DFT results

Q: What does optB88-vdW//rev-vdW-DF2 give for CH3CH2CH2C* -> CH3CH2CHC* + H* on γ-TiAl(110) with Al termination (remark: not checked against measurements)?
A: The reaction energy for separately adsorbed reactants and products is -0.05 eV.

Task: estimate the ωB97M-V//r2SCAN+rVV10 result for the reaction O-H* + Zr(NMe2)4 → O-Zr(NMe2)3* + HNMe2 (first ligand exchange) on β-phase Ga2O3(010) surface after hydroxylation, with areal densities of 5.8 nm⁻² for terminal OH and 5.8 nm⁻² for bridging OH (A = 1.37 nm² per surface cell) (remark: not checked against measurements).
Answer: reaction energy from separated reactants to separated products, best site found -2.63 eV

Q: What does RPBE//r2SCAN+rVV10 give for the etch step (*Ge)2(*GeH)SiF + HF(g) → (*Ge)2SiF2 + *GeH2 (HF breaking the Si-Ge dimer bond) on Si0.5Ge0.5(100) 2×1 with a single H bonded to each dimer atom (starting geometry around one Si atom: Si-F bond of 1.61 Å, Si-Ge bonds of 2.38, 2.39 and 2.45 Å, in a cell of 1.22 nm²) (remark: not checked against measurements; one random arrangement of the alloy)?
A: The energy of adsorption before the reaction step (negative if bound) is -0.06 eV and the ΔE_rxn (separated reactants → product) is -0.87 eV.

Task: estimate the LAK on r2SCAN geometries result for an In atom (bonded to 6 O; 3.64 Å from the defect) at an O vacancy holding one H (charge -1; as H on metal; the missing O was bonded to 3 In and 1 Ga; nearest metals In at 1.7 Å, Ga at 2.2 Å, In at 2.2 Å, Ga at 2.5 Å and Ga at 3.5 Å) in amorphous indium gallium oxide with an atomic In:Ga ratio of 2:1 (remark: such values missed their lab check, which had only other elements; a learned potential made the glass; metals trap two of the electrons, and in HSE06 such forms are almost never as stable as charge +1).
Answer: nuclear quadrupole interaction constant C_Q(¹¹⁵In) -79 MHz

Q: What does r2SCAN+rVV10//rev-vdW-DF2 give for CO on Al/Rh-terminated RhAl(110) (remark: the same calculation in rev-vdW-DF2 missed its lab check)?
A: The energy of adsorption (negative = exothermic) is -2.06 eV and the formation energy taking CH4(g), H2O(g) and H2(g) as reference states is 1.01 eV.

Task: estimate the r2SCAN-D4//ωB97X-D3(BJ) result for the gas-phase dissociative electron attachment e⁻ + CH2=NH → CH2⁻ + NH (parent molecule: methanimine) (remark: not checked against measurements).
Answer: thermochemical onset at 0 K 5.78 eV

Task: estimate the r2SCAN+rVV10 result for the reaction Ni* + 2 Cl* + PF3(g) → Ni vacancy + NiCl2(PF3)(g) at a top Ni atom (originally bonded to 5 Cl) on (10-14) surface of NiCl2 (surface area of 1.44 nm² per cell) (remark: not checked against measurements; another spin state is close in energy).
Answer: energy of the overall reaction per atom removed 2.61 eV

Task: estimate the transition-state theory on r2SCAN+rVV10 result for an isolated platinum adatom on the (100) surface of copper subjected to 1.5% tensile biaxial strain (remark: not checked against measurements).
Answer: Γ_hop per path in the easiest direction at 25 °C 2.2e-06 s⁻¹, Γ_hop per path in the easiest direction at 100 °C 0.0095 s⁻¹, Γ_hop per path in the easiest direction at 250 °C 130 s⁻¹ and Γ_hop per path in the easiest direction at 400 °C 26000 s⁻¹

Q: What does r2SCAN meta-GGA give for Cs5Hg19 [I4/m] (r2SCAN structure)?
A: The v_F (Fermi-surface average) is 4.62 ×10⁵ m/s.

Q: What does r2SCAN meta-GGA give for the H_i-C_N complex in β-Si3N4 [P6_3/m, hexagonal] (most favourable atomic arrangement for each defect charge) (remark: the pair may not be bound; not checked against measurements)?
A: The E(0/2−) - E_VBM is 3.95 eV, the pressure derivative of the (0/-2) level position above the valence-band maximum is 12 meV/GPa and the shift per unit pressure of the (0/-2) trap depth measured from the conduction band edge, E_C − E_T is 2 meV/GPa.

Q: What does r2SCAN+rVV10 give for the reaction [C2H3O2]* + MoO2Cl2 → Cl* + [C2H3O2]MoO2Cl* at a full inhibitor layer of acetic acid (bound by AcOH → C2H3O2* + ½ H2; 7.6 per nm²) on bare Ru(0001) (1.57 nm² cell) (remark: an unconfirmed saddle)?
A: The Bader net atomic charge of the reacting Ru at the saddle point is 0.25 e, the Bader net atomic charge of the reacting O at the saddle point is -1.19 e, the Bader net atomic charge of the reacting Mo at the saddle point is 2.44 e and the Bader net atomic charge of the reacting Cl at the saddle point is -0.54 e.

Q: What does B2GP-PLYP-D3(BJ)//ωB97X-D3(BJ) give for the gas-phase dissociative electron attachment e⁻ + Ru(allyl)Br(CO) → Ru(allyl)(CO) + Br⁻ (remark: not checked against measurements)?
A: The thermochemical onset at 0 K is 0.41 eV.

Task: estimate the HSE06 on r2SCAN geometries result for a Zn atom (neighbours O at 1.90, 2.03 and 2.03 Å; H at 1.68 Å; nearest metal In at 2.84 Å; 1.68 Å from the defect) at interstitial H (charge -1; as H on metal; nearest metals Zn at 1.7 Å, In at 2.0 Å, Zn at 2.5 Å, Ga at 3.1 Å and Zn at 3.1 Å) in amorphous 1:1:2 indium-gallium-zinc oxide (remark: such values missed their lab check; a learned potential made the glass; usually not the lowest form at this charge).
Answer: ⁶⁷Zn C_Q -20.6 MHz and asymmetry parameter of the nuclear quadrupole interaction 0.26

Task: estimate the RPBE//r2SCAN+rVV10 result for the reaction HF(g) → HF(surface, split or whole) on rearranged form of amorphous HfO2 with F, after adsorbing 3.3 HF per nm² (1.20 nm² cell) (remark: not checked against measurements; a rebuilt layer, which a real surface needn't reach; one patch of a glass that a learned potential made).
Answer: cumulative average reaction energy up to this coverage, starting from zero -0.88 eV and coverage-averaged reaction energy, 1.7 nm⁻² → this coverage -0.98 eV

Q: What does ωB97X-D3(BJ) give for the reactant complex of the gas-phase oxidative addition RhCl(CO)2 + Si2H6 → Rh(SiH3)2Cl(CO)2 (singlet)?
A: The entropy minus the summed entropies of the isolated reactants, all at 1 bar and 298 K is -157.8 J/(mol K), the rhodium–hydrogen interatomic distance for the additional bond joining the reactants is 1.70 angstrom, the Mayer bond order for the additional inter-reactant Rh-H bond is 0.40 and the Hirshfeld charge of the first reactant fragment is -0.02 e.

Q: What does r2SCAN meta-GGA give for an In atom (bonded to 5 O; 3.78 Å from the defect) at an O vacancy (charge 0; the missing O was bonded to 1 In and 2 Zn; nearest metals Zn at 1.9 Å, In at 1.9 Å, Zn at 2.3 Å, Ga at 2.8 Å and Ga at 3.0 Å) in amorphous InGaZnO4 (remark: not checked against measurements; a learned potential made the glass; with the core hole its sign may differ)?
A: The In 1s BE shift (initial state only) vs. mean In BE of the defect-free film is 0.25 eV and the initial-state In 1s core-level shift (CLS) from the same atom's binding energy in the pristine structure is 0.18 eV.

Task: estimate the optB88-vdW//rev-vdW-DF2 result for hydrogen transfer from adsorbed NH2 to the Si-terminated TiSi(210) surface (b < c < a setting) to form adsorbed NH (remark: not checked against measurements).
Answer: reaction energy for separately adsorbed reactants and products -0.46 eV

Q: What does r2SCAN meta-GGA give for a Ga atom (bonded to 4 O at 1.83 to 1.89 Å) (the higher in coupling of 2 such) in amorphous In-Ga oxide (In:Ga = 1:2) (defect-free, quenched sample 1) (remark: such values missed their lab check; a learned potential made the glass)?
A: The C_Q(⁷¹Ga) is 21.2 MHz and the asymmetry parameter of the nuclear quadrupole interaction is 0.38.

Q: What does r2SCAN meta-GGA give for the Σ7 (321)[-111] symmetric tilt grain boundary in L12 Al3Sc?
A: The r_max of interstitial sites (site centre to nearest nucleus) is 2.30 angstrom.

Q: What does r2SCAN+rVV10 give for Y,Ti-codoped polar orthorhombic (Pca2_1) ZrO2 with Y on 12.5% and Ti on 6.25% of the cation sites and compensating vacancies on 3.12% of the O sites (zero stress, one Zr26Y4Ti2O62 special quasirandom structure (SQS)) (remark: not checked against measurements; the polar phase is strongly distorted)?
A: The B_H is 205 GPa and the G_VRH is 88 GPa.

Task: estimate the LAK on r2SCAN geometries result for an O atom (bonded to 2 In and 2 Zn; 2.90 Å from the defect) at an O vacancy holding two H (charge +2; as one H on metal and a hydroxyl; the missing O was bonded to 3 In and 1 Zn; nearest metals Zn at 1.9 Å, In at 2.2 Å, In at 2.2 Å, In at 2.7 Å and Zn at 3.3 Å) in amorphous indium zinc oxide with an atomic In:Zn ratio of 1:1 (remark: such values missed their lab check; a learned potential made the glass; the structure isn't a minimum in HSE06; the sign means little, as η is near 1).
Answer: ¹⁷O C_Q -1.13 MHz

Q: What does transition-state theory on optB88-vdW//r2SCAN+rVV10 (no better than guessing on published processes) give for the initial uptake of MoO2Cl2 after the inhibitor 2,2,6,6-tetramethyl-3,5-heptanedione (enol) (100 Pa; a full layer wherever it stays) on bare Mo(110) versus amorphous SiO2 with 4.1 OH per nm² (precursor at 10 Pa) (remark: r2SCAN+rVV10 missed its lab check on sticking probabilities; first steps on ideal surfaces, not a film's selectivity; one patch of a glass that a learned potential made; the slab has a lower form; this approach missed its lab check on selectivity; uptake on Mo(110) may be too high; uptake on SiO2 may be too low)?
A: The log10 of the ratio of the uptake rate on Mo(110) to that on SiO2 at 250 °C is 5.7, the log10 of the ratio of the uptake rate on Mo(110) to that on SiO2 at 400 °C is 5.4 and the log10 of the ratio of the uptake rate on Mo(110) to that on SiO2 at 550 °C is 5.2.

Task: estimate the RPBE on r2SCAN geometries result for amorphous W39Si23N38 with one W atom replaced by Mo (site average) (remark: not checked against measurements; a learned potential made the glass).
Answer: E_sub (vs. bulk Mo and bulk W) -0.36 eV

Task: estimate the r2SCAN+rVV10 result for the band of the O-H stretch of hydrogen-bonded OH bonded to two Al (the higher in wavenumber of 2 such; one mode per cell) at the reacting site after the step O-H* + Hf(MeCp)2Me(OMe) → O-Hf(MeCp)2(OMe)* + CH4 on hydroxyl-terminated α-Al2O3(0001) (15.3 μ-OH/nm²) (in-plane cell area of 1.4 nm²) (remark: such values missed their lab check in r2SCAN+rVV10; the product may have lower forms).
Answer: ν̃_harm 3702 cm-1 and harmonic frequency with H replaced by D 2697 cm-1

Task: estimate the PBEsol on r2SCAN geometries result for Ir-site P at the (111) ISF in Ir [Fm-3m, cubic] (remark: not checked against measurements; a lower structure may be missing).
Answer: segregation energy at the site closest to the fault plane (negative = bound) -0.330 eV

Q: What does r2SCAN+rVV10 give for OH adsorbed on the α-cristobalite SiO2 (101) surface (4.9 single silanols nm⁻²) (not dissociated, surface concentration 0.61E14 cm-2)?
A: The net Bader charge of the adsorbate is -0.02 e, the vacuum level shift ΔE_vac due to adsorption is -0.07 eV and the absolute Hirshfeld spin moment of the adsorbate is 0.95 μ_B.

Q: What does a mean-field microkinetic model on rev-vdW-DF2 (worse than guessing on published processes) give for Mo thermal ALD on Mo(110) with Mo(CH2CHCHCH2)3 as the precursor and H2O2 as the co-reactant (doses: 10 Pa for 2 s then 100 Pa for 10 s, with 5 s purges) (remark: this model missed its lab check; depends on steps whose barriers are unknown; the precursor already loosens a ligand as it lands; the model has no sink for the precursor's carbon, so any that stays limits growth; saturation is unsure, as dense layers rebuild the surface; no growth of Mo, with solid MoO2 favoured; that may be false, as this functional puts deposition too far uphill)?
A: The net Mo loading per cycle at T = 100 °C is 0.00 atoms/nm², the net Mo loading per cycle at T = 200 °C is 0.00 atoms/nm² and the net Mo loading per cycle at T = 300 °C is 0.00 atoms/nm².

Task: estimate the r2SCAN + Kubo-Greenwood on PBEsol geometries result for anti-site disordering in RuSi [Pm-3m, cubic] (S_LRO = 0.51, versus 1 for the ordered crystal and 0 for random site occupancy, static ions, orientational average) (remark: not checked against measurements; the true value may be far higher, owing to localization; the lattice partly rebuilt itself on relaxing; a cell changed shape, which a film might not allow).
Answer: residual electrical resistivity 342 uOhm cm

Task: estimate the r2SCAN+rVV10//rev-vdW-DF2 result for the reaction TiBr* → Ti* + Br* on Si-terminated C54-TiSi2(111) (remark: this method puts whole depositions too far uphill).
Answer: reaction energy for separately adsorbed reactants and products 1.01 eV

Task: estimate the ωB97M-V//r2SCAN+rVV10 result for AlMe2(OiPr) adsorbed on Si(100)-(2×1), with one Cl on each dimer atom (not dissociated, surface concentration 0.85E14 cm-2) (remark: not checked against measurements; counts from the monomer, though the vapour can be largely dimers; at best metastable, as a reacted form is lower in r2SCAN+rVV10).
Answer: adsorption energy, defined as E(adsorbate/surface) − E(surface) − E(free adsorbate) -0.53 eV

Q: What does ωB97M-V//ωB97X-D3(BJ) give for the gas-phase dissociation SnCl4(NCMe)⁺ → SnCl4 + MeCN⁺ (NCMe: acetonitrile) (remark: not checked against measurements)?
A: The energy change on dissociation at 0 K is 2.38 eV.

Task: estimate the r2SCAN + Landauer transport result for Mo substituting for Co at the Σ11 (113)[1-10] symmetric tilt grain boundary in fluorite CoSi2 (with 1.07 solute atoms per square nanometre) (remark: this method missed its lab check on pure metals' clean boundaries; may not be converged).
Answer: solute contribution to the specific grain boundary resistance -0.13 fΩ m², RA 1.85 fΩ m², 1 − T̄ (T̄ = mean electron transmission probability) 59.8 % and Landauer conductance divided by cross-sectional area 0.3225 ×10¹⁵ S/m²